When MgTi5 (P-6m2) is calculated with r2SCAN+D3(BJ)-ATM, the density of states within about 0.2 eV of the Fermi level is 0.860 states/eV per atom.

When PtW (Amm2) is calculated with OFR2, the density of states within about 0.2 eV of the Fermi level is 0.567 states/eV per atom.

We ran r²SCAN on Cu5Sn (R32) and found that its density of states within about 0.2 eV of the Fermi level is 0.275 states/eV per atom, its Drude plasma energy (mean over directions) is 6.782 eV, its Drude plasma energy (in the basal plane) is 6.856 eV, its Drude plasma energy (along c) is 6.630 eV, its resistivity times mean free path, ρλ (mean over directions) is 10.14 10⁻¹⁶ Ω m² and its resistivity times mean free path, ρλ (in the basal plane) is 9.557 10⁻¹⁶ Ω m².

We ran HSE on Ge2NbSi2Ti3 (Pm) and found that its density of states within about 0.2 eV of the Fermi level is 0.405 states/eV per atom.

When Cu7P (Fm-3m) is calculated with HSE12, the density of states within about 0.2 eV of the Fermi level is 0.172 states/eV per atom.

When YZr2Au (P4mm) is calculated with HSE, the density of states within about 0.2 eV of the Fermi level is 0.653 states/eV per atom and the mean Fermi velocity is 3.548 10⁵ m/s.

We ran HSE12s on Ag4YZr (Cmmm) and found that its density of states within about 0.2 eV of the Fermi level is 0.326 states/eV per atom.

When AuCu2Pd5 (I4/mmm) is calculated with HSE, the density of states within about 0.2 eV of the Fermi level is 0.573 states/eV per atom.